Computed values

r²SCAN+rVV10 predicts that BAs (space group P6<sub>3</sub>/mmc, #194) ((0001)-plane biaxial strain: +1%) has a lowest optical-branch frequency at the BZ center (negative for an imaginary mode) of 27.57 cm-1. SevenNet-l3i5 (machine-learned potential) predicts that Al3As2Sb (space group I-4m2) has a lowest optical-branch frequency at the BZ center (negative for an imaginary mode) of 77.64 cm-1. DFT (PBE) predicts that TiO<sub>2</sub> (space group P3<sub>1</sub>21, #152) has a lowest optical-branch frequency at the BZ center (negative for an imaginary mode) of 25.27 cm-1, an average high-frequency dielectric constant of 3.657, a directionally averaged long-wavelength refractive index of 1.912 and a birefringence (n<sub>e</sub> − n<sub>o</sub>) of 0.036. When TiO2 (phase not stated) is measured, the refractive index is 2.58. When TiO2 (rutile, P42/mnm) is measured, the electronic permittivity is 7.37 (weighted mean over directions) and the size of the birefringence is 0.287 (visible). r2SCAN meta-GGA predicts that galena (PbS) (space group Fm-3m, #225) ((001)-plane biaxial strain: +1.5%) has a lowest optical-branch frequency at the BZ center (negative for an imaginary mode) of -45.64 cm-1.